Calculated properties

crystal; symmetry; system; functional; remark; electron effective mass [mₑ]
tellurium monoiodide; P1̄; -; rev-vdW-DF2; doubtful: it relaxed to a cell whose proportions differ from the given one's by over 8%; 0.29
urea (CH4N2O); P-421m; at 3 GPa; LDA; doubtful; 0.76
C5H5Cl3Ti; P21/m; at 2 GPa; rVV10; doubtful; 3.30
C₁₈H₁₄O₂Se₂; P1̄; -; r2SCAN+rVV10; doubtful; 1.14
Al₄InP₂Sb₃; Imm2; +1.5% strain along [001], no Poisson relaxation; r2SCAN+rVV10; doubtful; 0.39
MoSeTe; Cm; -1.5% equibiaxial strain in (100); LDA; doubtful; 0.47
AgSc2AsSe2; I-4m2; -; PBEsol; -; 1.08
CrKO₈S₂; P3̄; -; PBEsol; doubtful; 6.99